Compound & Symmetry & System & Theory & Work function [eV] & experimental value \\
\hline
ScNiCuSi$_2$ & #119 & (101) facet, terminated by a half-occupied layer of Sc, with Cu beneath & r²SCAN & 3.63 & - \\
half-Heusler MgCuSb & - & (111) facet, Sb-terminated, with Cu beneath & r²SCAN & 5.32 & - \\
Y$_{10}$In$_3$Sn$_3$ & #189 & (10$\bar{1}$0) facet, Y$_2$InSn-terminated, with 2 Y beneath & r²SCAN & 3.35 & - \\
Cu$_7$Ag & #47 & (011) facet, Cu-terminated, with Cu, Cu, Cu and Ag beneath & r²SCAN & 4.40 & - \\
MnCoGa$_2$ & #123 & (001) facet, Mn-terminated, with Ga beneath & r²SCAN & 3.61 & - \\
W$_2$N & #194 & (10$\bar{1}$0) facet, W$_2$N-terminated, with W$_2$N beneath & r²SCAN & 4.88 & - \\
TaNb$_4$Mo$_5$ & #123 & (100) facet, terminated by 5 Mo, with TaNb$_4$ beneath & r²SCAN & 3.79 & - \\
Y$_4$RhIr$_2$ & #166 & (01$\bar{1}$2) facet, Rh-terminated, with 2 Y beneath & r²SCAN & 3.25 & - \\
PrSn$_2$ & #65 & (010) facet, Sn-terminated, with Pr beneath & r²SCAN & 3.46 & - \\
Ag$_2$HgGeTe$_4$ & #82 & (110) facet, Te-terminated, with AgHg beneath & r²SCAN+rVV10 & 5.47 & - \\
La2GeS & I41/amd & (101) surface, ending in LaS over LaGe & r²SCAN+rVV10 & 2.88 & - \\
cubic SrRuO3 & Pm-3m & (100) surface, ending in RuO2 over SrO & r²SCAN & 5.16 & SrRuO3 (perovskite, Pnma): work function 5.2 eV \\
Co21Ge2B6 & Fm-3m & (110) surface, ending in Co7Ge2B2 over 5 Co & r²SCAN & 4.59 & - \\
La$_6$Mg$_5$Ga & #65 & (001) facet, terminated by a half-occupied layer of Mg, with 3 La beneath & r²SCAN & 3.13 & - \\
CaPt$_2$Si$_2$ & #129 & (101) facet, terminated by 2 Ca, with PtSi beneath & r²SCAN & 2.26 & - \\
Ba2Ni2Rh & R-3m & (0001) surface, ending in Ba over Ni & r²SCAN+rVV10 & 2.82 & - \\
TiRh$_4$Zn$_2$Al & #123 & (101) facet, terminated by a half-occupied layer of Zn, with 2 Rh beneath & r²SCAN & 4.46 & - \\
CaIr$_2$B$_2$ & #70 & (001) facet, Ir-terminated, with CaB$_2$ beneath & r²SCAN & 3.51 & - \\
NbP$_2$ & #12 & (001) facet, Nb-terminated, with P beneath & r²SCAN & 3.90 & - \\
Sc$_3$P$_2$ & #62 & (101) facet, terminated by P (out of Sc$_2$P), with 2 Sc (out of Sc$_2$P) and ScP beneath & r²SCAN & 3.50 & - \\
Ce$_5$AgSn$_3$ & #193 & (0001) facet, Ce$_3$Sn$_3$-terminated, with Ce$_2$Ag beneath & r²SCAN & 3.55 & - \\
Sc5As2Se & Pnma & (100) surface, ending in 2 As over Sc & r²SCAN & 3.40 & - \\
Sr$_3$RuO$_6$ & #148 & (10$\bar{1}$1) facet, O-terminated, with Sr beneath & r²SCAN & 4.20 & - \\
MgAg$_2$In & #225 & (111) facet, terminated by a half-occupied layer of In, with Ag beneath & r²SCAN & 4.40 & - \\
ScFe$_2$Si$_2$ & #57 & (110) facet, Si-terminated, with Fe beneath & r²SCAN & 3.77 & - \\
YHg$_2$ & #191 & (0001) facet, terminated by a half-occupied layer of Hg, with Y beneath & r²SCAN & 3.94 & - \\
Mg$_5$Pt$_4$Au & #123 & (001) facet, terminated by a half-occupied layer of Au, with Mg beneath & r²SCAN & 4.37 & - \\
ZnSnSbAs & #160 & (10$\bar{1}$1) facet, Zn-terminated, with As beneath & r²SCAN+rVV10 & 4.41 & - \\
HoOs$_2$Si$_2$ & #139 & (101) facet, Os-terminated, with Si beneath & r²SCAN & 4.85 & - \\
Zr$_3$Cu & #123 & (100) facet, terminated by 2 Zr, with ZrCu beneath & r²SCAN & 3.28 & - \\
TmRhGe & #62 & (100) facet, terminated by 2 Tm, with Rh beneath & r²SCAN & 3.24 & - \\
V & #229 & (110) facet, V-terminated, with V beneath & r²SCAN & 4.87 & V (bcc, Im-3m): work function 4.3 eV (photoelectric emission) \\